First-principles data

With r2SCAN with HSE06's opening, we obtain for amorphous SiO2/largely crystalline HfO2 with a layer of Al oxide at 3.6×10¹⁴ cations/cm² (remark: a learned potential made the glass; this method failed its lab check) a computed slab bandgap of 5.025 eV.

With r2SCAN with HSE06's opening, we obtain for amorphous SiO2/largely crystalline HfO2 with a layer of La-Ba oxide containing 75% La and 25% Ba (remark: a learned potential made the glass) a computed slab bandgap of 4.853 eV.

With r2SCAN with HSE06's opening, we obtain for an a-SiO2/largely crystalline HfO2 stack with a dipole layer of UO_x (remark: a learned potential made the glass) a computed slab bandgap of 2.725 eV.

Calculations on amorphous SiO2/largely crystalline HfO2 with a layer of Gd-Be oxide containing 75% Gd and 25% Be with r2SCAN with HSE06's opening (remark: a learned potential made the glass; 4f levels left out) yield a computed slab bandgap of 5.075 eV.